Q: What does r2SCAN give for an O atom (neighbours Zn at 1.90 Å (which has 2 O), Zn at 1.99 Å (4 O), In at 2.21 Å (6 O); 2.29 Å from the defect) at an O vacancy holding one H (charge 0; as H on metal; the missing O was bonded to 1 In and 3 Zn; nearest metals Zn at 1.8 Å, Zn at 1.9 Å, In at 2.1 Å, Zn at 2.3 Å and Zn at 3.4 Å) in amorphous InGaZnO4 with a low mass density of 4.75 g cm⁻³ (remark: not checked against measurements; a learned potential made the glass; this form is never the stable one in HSE06)?
A: The ¹⁷O isotropic hyperfine coupling constant is -50.4 MHz, the principal value of A(¹⁷O) with the smallest magnitude is -37.2 MHz, the ¹⁷O HFC tensor principal value of intermediate magnitude is -37.8 MHz and the principal value of A(¹⁷O) with the largest magnitude is -76.1 MHz.